DFT results

rev-vdW-DF2 run on reaction Rh(CH3C(O)CHC(CH2)O)* → Rh* + CH3C(O)CHC(CH2)O* on Si-terminated MnP-type RhSi(011) (axes b < a < c) (remark: this method puts whole depositions too far uphill) finished: surface reaction energy ΔE, each adsorbate in its own cell = -0.02 eV
optB88-vdW//rev-vdW-DF2 run on H2* → 2 H* on the Si-terminated (110) surface of Mo3Si (remark: not checked against measurements) finished: surface reaction energy ΔE, each adsorbate in its own cell = 0.27 eV
r²SCAN+rVV10//rev-vdW-DF2 run on loss of one H atom from adsorbed CH3C(CH3)OH to the W(110) surface, leaving CH3C(CH3)O* and H* (remark: not checked against measurements) finished: surface reaction energy ΔE, each adsorbate in its own cell = -1.52 eV
rev-vdW-DF2//r²SCAN+rVV10 run on OH-terminated amorphous InGaZnO4 (6.9 OH nm⁻²), reaction OH* + BuSH → SBu* + H2O (BuSH = butanethiol), 1.16 nm² cell (remark: not checked against measurements; one patch of a glass that a learned potential made; the slab has a lower form) finished: reaction energy before product desorption, relative to the separated reactants = -0.57 eV, energy of the separated products relative to the separated reactants = -0.43 eV, gaseous product desorption energy = 0.14 eV
rev-vdW-DF2 run on AlHI2(ads) → AlI2(ads) + H(ads) on Al-terminated γ-TiAl(110) (remark: this method puts whole depositions too far uphill) finished: surface reaction energy ΔE, each adsorbate in its own cell = -0.47 eV
optB88-vdW//rev-vdW-DF2 run on dissociation of adsorbed Ti(NH2)F2 into adsorbed Ti(NH2)F and F on the N/Ti-terminated TiN(100) surface (remark: this method puts whole depositions too far uphill) finished: surface reaction energy ΔE, each adsorbate in its own cell = 0.58 eV
optB88-vdW//rev-vdW-DF2 run on reaction Mo(N(CH3)2)2* + O* → Mo(CH3NCH2)(N(CH3)2)* + OH* on Mo(111) (remark: this method puts whole depositions too far uphill) finished: surface reaction energy ΔE, each adsorbate in its own cell = 0.54 eV
rev-vdW-DF2 on r²SCAN+rVV10 geometries run on glassy HfO2, reaction Hf-O + H2 → Hf-H + H-O of one molecule with one Hf-O bond, at one 2.35 Å bond picked for a low transition state, with the attacked Hf bonded to 6 O, and the leaving O to 3 Hf at angles of 101° and 139° to the bond (remark: the same calculation in r2SCAN+rVV10 missed its lab check on reaction energies; a learned potential made the glass; other bonds change too; the search is unsure in glasses with a metal) finished: reaction energy relative to the gas-phase molecule and the pristine glass (negative = exothermic) = 0.49 eV